Simulation summary

Compound & Space group & System & Theory & Calculated E$_{g}$ (direct) [eV] \\
\hline
In$_{2}$TeSe & P$\bar{3}$m1 & nanosheet, layer count 1 & HSEsol & 1.834 \\